First-principles data

r²SCAN-D4/SMD//B3LYP-D4 with no outer waters predicts that the aqueous conversion of [Ca(C10H12N2O8)(H2O)2]²⁻ (dodecahedral, singlet, ligand bound by 2 amine N and 4 carboxyl O) to [Ca(C10H12N2O8)(H2O)]²⁻ (pentagonal bipyramidal, singlet, ligand bound by 2 amine N and 4 carboxyl O) (balanced by liquid water; ligand, in any protonation state: ethylenediaminetetraacetate) (remark: not checked against measurements) has a standard ΔG at 25 °C of 1.4 kJ mol⁻¹. r²SCAN gives a Zn atom (neighbours O at 1.91, 2.04 and 2.16 Å; H at 1.65 Å; nearest metal Zn at 2.76 Å; 1.65 Å from the defect) at an O vacancy with one H 2.1 Å away (charge -1; as H on metal; the missing O was bonded to 1 Ga and 2 Zn; the metals nearest to the vacant site are Ga at 1.5 Å, Zn at 1.6 Å, Zn at 1.9 Å, Ga at 3.3 Å and Zn at 3.4 Å) in amorphous mixed oxide of indium, gallium and zinc in the atomic proportions 1:1:4 (remark: not checked against measurements; a learned potential made the glass; it may ionize in a larger cell; metals trap two of the electrons, and in HSE06 such forms are almost never as stable as charge +1; without the cell's charged background, about 0.2 eV higher per unit of positive charge; with the core hole its sign may differ) an initial-state contribution to the Zn 1s binding energy shift from the average over Zn atoms in the defect-free film of 0.57 eV and an initial-state Zn 1s core-level binding energy shift relative to the same atom in the defect-free structure of 0.66 eV. r²SCAN predicts that an isolated 0.59 nm thick (001) slab of tetragonal tantalum arsenide (TaAs) (I4_1md) (asymmetric slab of 4 atomic layers, ordered O adlayer (8.4 atoms/nm²) on the Ta-terminated top surface, 300 K, transport along the lower-conductivity in-plane <100> direction) (remark: not checked against measurements; for the clean film: magnetic here, unlike the bulk, perhaps spuriously) has a ballistic conductance ratio G/G_clean (same crystallographic direction) of 0.597. r²SCAN+rVV10//rev-vdW-DF2 gives AlHF2 on Pt(111) (remark: the same calculation in rev-vdW-DF2 missed its lab check on binding energies) an adsorption Gibbs free energy ΔG_ads(T, p) at T = 200 °C and p = 10 Pa, harmonic approximation of -0.10 eV, an adsorption Gibbs free energy ΔG_ads(T, p) at T = 300 °C and p = 10 Pa, harmonic approximation of 0.13 eV and an adsorption Gibbs free energy ΔG_ads(T, p) at T = 400 °C and p = 10 Pa, harmonic approximation of 0.35 eV.